{"formula": "bcc Mo(110) covered by hexagonal AlN(10-10)", "xc": "r2SCAN+rVV10", "remark": "an idealized interface; this method failed its lab check", "inverse interface capacitance with frozen ions [m²/F]": -1.5, "added equivalent oxide thickness with frozen ions [Å]": -0.5}
{"formula": "Fm-3m HfO2(111), distorted by relaxation, on Fm-3m Ir(111)", "xc": "r2SCAN+rVV10", "remark": "an idealized interface; this method failed its lab check", "inverse interface capacitance with frozen ions [m²/F]": 0.1, "added equivalent oxide thickness with frozen ions [Å]": 0.0}
{"formula": "cubic Fe(111) covered by fluorite CaF2(111)", "xc": "r2SCAN+rVV10", "remark": "an idealized interface; this method failed its lab check", "inverse interface capacitance with frozen ions [m²/F]": 0.7, "added equivalent oxide thickness with frozen ions [Å]": 0.2}
{"formula": "bcc Ta(110) covered by orthorhombic LaScO3(100)", "xc": "r2SCAN+rVV10", "remark": "carriers leaked into the film; an idealized interface; this method failed its lab check", "inverse interface capacitance with frozen ions [m²/F]": -2.1, "added equivalent oxide thickness with frozen ions [Å]": -0.7}
{"formula": "fcc Au(110) covered by cubic Lu2O3(110)", "xc": "r2SCAN+rVV10", "remark": "an idealized interface; this method failed its lab check", "inverse interface capacitance with frozen ions [m²/F]": 0.3, "added equivalent oxide thickness with frozen ions [Å]": 0.1}
{"formula": "P63/mmc BN(0001) on Fm-3m Pd(111)", "xc": "r2SCAN+rVV10", "remark": "an idealized interface; this method failed its lab check", "inverse interface capacitance with frozen ions [m²/F]": -2.4, "added equivalent oxide thickness with frozen ions [Å]": -0.8}
{"formula": "cubic RuAl(100) covered by orthorhombic SrZrO3(010)", "xc": "r2SCAN+rVV10", "remark": "an idealized interface; this method failed its lab check", "inverse interface capacitance with frozen ions [m²/F]": -2.0, "added equivalent oxide thickness with frozen ions [Å]": -0.7}
{"formula": "fluorite-type NiSi2(111) covered by tetragonal TeO2(110)", "xc": "r2SCAN+rVV10", "remark": "an idealized interface; this method failed its lab check", "inverse interface capacitance with frozen ions [m²/F]": 1.4, "added equivalent oxide thickness with frozen ions [Å]": 0.5}
{"formula": "bcc Nb(110) covered by cubic LaAlO3(110)", "xc": "r2SCAN+rVV10", "remark": "carriers leaked into the film; an idealized interface; this method failed its lab check", "inverse interface capacitance with frozen ions [m²/F]": -2.2, "added equivalent oxide thickness with frozen ions [Å]": -0.8}
{"formula": "fcc Ag(111) covered by rhombohedral YOF(01-12)", "xc": "r2SCAN+rVV10", "remark": "an idealized interface; this method failed its lab check", "inverse interface capacitance with frozen ions [m²/F]": 1.8, "added equivalent oxide thickness with frozen ions [Å]": 0.6}
{"formula": "single-layer WSe2 covered by orthorhombic CaZrO3(010)", "xc": "r2SCAN+rVV10", "remark": "an idealized interface; this method failed its lab check", "inverse interface capacitance with frozen ions [m²/F]": 6.2, "added equivalent oxide thickness with frozen ions [Å]": 2.1}
{"formula": "fcc Ni(110) covered by c-BN(110)", "xc": "r2SCAN+rVV10", "remark": "an idealized interface; this method failed its lab check", "inverse interface capacitance with frozen ions [m²/F]": -1.7, "added equivalent oxide thickness with frozen ions [Å]": -0.6}